Calculated properties

PtPdNi2 (space group R3m, No. 160), (11-20) facet, slab thickness = 4.0 Å
functional: DFT-HSE06
remark: doubtful: it includes the strain energy of another functional's geometry
surface energy σ: 1.76 J/m^2

Y3Al (space group Pm-3m, No. 221), (311) facet, slab thickness = 8.5 Å
functional: DFT-PBEsol
surface energy σ: 1.26 J/m^2

La3NiIn3Ge2 (space group P-62m, No. 189), (10-10) facet, slab thickness = 6.5 Å
functional: optB88-vdW
remark: doubtful: it includes the strain energy of another functional's geometry
surface energy σ: 1.01 J/m^2

ReFeP (space group Pnma), (010) surface, 7.5 Å film
functional: TM
remark: doubtful: it includes the strain energy of another functional's geometry
surface energy σ: 3.30 J/m^2

Lu2TlF7 (space group Cmmm, No. 65), (100) facet, slab thickness = 3.4 Å
functional: DFT-HSE06
surface energy σ: 0.46 J/m^2

HfRhAs (space group P-62m, No. 189), (10-10) facet, slab thickness = 5.7 Å
functional: DFT-HSE06
remark: doubtful: it includes the strain energy of another functional's geometry
surface energy σ: 2.06 J/m^2

Sc3GeTe2 (space group Fddd, No. 70), (001) facet, slab thickness = 12.0 Å
functional: DFT (LDA)
remark: doubtful: it includes the strain energy of another functional's geometry
surface energy σ: 1.51 J/m^2

Cu4ZrS4 (space group I-42m), (001) surface, 10.7 Å film
functional: DFT (LDA)
remark: doubtful: it includes the strain energy of another functional's geometry
surface energy σ: 0.27 J/m^2

Ti2Se3 (space group P2_1/m, No. 11), (010) facet, slab thickness = 7.0 Å
functional: r²SCAN+D3(BJ)
surface energy σ: 0.98 J/m^2

Y2PtSi (space group P2_1/m, No. 11), (001) facet, slab thickness = 7.3 Å
functional: DFT-PBEsol
surface energy σ: 1.35 J/m^2

Ti2Nb2C3N (space group R-3m, No. 166), (11-20) facet, slab thickness = 7.7 Å
functional: HISS
remark: doubtful: it includes the strain energy of another functional's geometry
surface energy σ: 3.50 J/m^2

Rh4NiZn (space group C2/m, No. 12), (010) facet, slab thickness = 11.8 Å
functional: DFT-r2SCAN
surface energy σ: 2.59 J/m^2

NaIBr2 (space group P6_3/mmc, No. 194), (11-20) facet, slab thickness = 11.5 Å
functional: DFT (LDA)
remark: doubtful: it includes the strain energy of another functional's geometry
surface energy σ: 0.19 J/m^2

FeNi2 (space group I4/mmm, No. 139), (110) facet, slab thickness = 3.5 Å
functional: DFT-PBEsol
surface energy σ: 2.66 J/m^2

NbSi (space group P213), (001) surface, 5.0 Å film
functional: DFT-PBEsol
surface energy σ: 2.11 J/m^2

Li3NdBi2 (space group P-3m1), (11-20) surface, 4.7 Å film
functional: MACE-MPA-0 (machine-learned potential)
surface energy σ: 0.55 J/m^2